At the PBEsol ΔSCF on HSE06 geometries level, a Si atom (bonded to 3 C at 1.84 to 1.87 Å and 1 O at 1.84 Å; 1.9 Å from the defect's centre; 2.3 Å into the 4H-SiC from the interface) at a C vacancy (charge +2; 2.2 Å into the 4H-SiC from the interface) in a stack of 4H-SiC(11-20)/SiO$_{2}$ interface structure (remark: atoms' shifts narrowly missed their lab check; one small model of the interface; atoms move off their sites; a final state kept from drawing electrons into an empty level; the frozen core made Si's shifts 12% too large in test molecules) shows a core-level Si 2p binding-energy shift (relative to the mean line inside the 4H-SiC without the defect) of 1.66 eV, an initial-state part of the Si 2p shift (relative to the mean line inside the 4H-SiC without the defect) of 1.55 eV and a final-state (screening) part of the Si 2p shift (relative to the mean line inside the 4H-SiC without the defect) of 0.11 eV.
According to r²SCAN ΔSCF on HSE06 geometries, a Si atom (bonded to 4 Si at 2.36 to 2.53 Å; 4.2 Å from the defect's centre; 7.1 Å into the Si from the interface) at interstitial H (charge -1; 8.5 Å into the Si from the interface) in a stack of Si(111) with an overlayer of SiO$_{2}$ (remark: atoms' shifts narrowly missed their lab check; one small model of the interface; the frozen core made Si's shifts 12% too large in test molecules) has a core-level Si 2p binding-energy shift (relative to the mean line inside the Si without the defect) of -0.76 eV.
At the PBEsol ΔSCF on r²SCAN geometries level, a chlorine–scandium defect pair (ClC–ScSi) in 4H-carborundum (4H polytype, charge 0, on the C site with 4 Si at 1.89 Å and the Si site with 4 C at 1.88 to 1.89 Å, atom: Si with 3 C at 1.85 Å and 2 Si at 2.43 to 2.45 Å, 2.7 Å from the defect) (remark: such values missed their lab check; the frozen core may make Si's shifts 10 to 20% too large) shows a core-level Si 2p binding-energy shift (relative to the same site in the perfect crystal) of -1.17 eV and a core-level Si 2p binding-energy shift (relative to the mean over Si's sites in the perfect crystal) of -1.15 eV.